{"formula": "Sr2SiGeN4", "sg": "I-4, tetragonal", "xc": "DFT-PBEsol", "average electron effective mass [mₑ]": 0.32}
{"formula": "InAl5P3Sb3", "sg": "P3m1, trigonal", "xc": "hybrid DFT (HSE06)", "average electron effective mass [mₑ]": 0.16}
{"formula": "BaSrSn2N4", "sg": "I-4, tetragonal", "xc": "DFT (r2SCAN)", "average electron effective mass [mₑ]": 0.27}
{"formula": "AuPbAsO4", "sg": "P-1, triclinic", "xc": "DFT (r2SCAN)", "average electron effective mass [mₑ]": 0.67}
{"formula": "Ba2GaSbO6", "sg": "Fm-3m, cubic", "xc": "DFT (LDA)", "average electron effective mass [mₑ]": 0.15}
{"formula": "AuGaS2", "sg": "R-3m, rhombohedral", "xc": "DFT (r2SCAN)", "average electron effective mass [mₑ]": 0.27}
{"formula": "Ag2ZnTiS4", "sg": "I-4", "xc": "DFT-PBEsol", "average electron effective mass [mₑ]": 0.78}
{"formula": "Hg3MgSSe3", "sg": "Pm", "xc": "SOGGA11", "average electron effective mass [mₑ]": 0.10}
{"formula": "Sr2PbO4", "sg": "P2_1/m, monoclinic", "xc": "DFT-PBEsol", "average electron effective mass [mₑ]": 0.48}
{"formula": "ScInN2", "sg": "Pmn2_1, orthorhombic", "xc": "DFT (r2SCAN)", "average electron effective mass [mₑ]": 0.35}
{"formula": "Ag3TaSe4", "sg": "P-43m, cubic", "xc": "DFT-PBEsol", "average electron effective mass [mₑ]": 0.45}
{"formula": "In4GaAl3Sb8", "sg": "P-4m2, tetragonal", "xc": "TASK", "average electron effective mass [mₑ]": 0.08}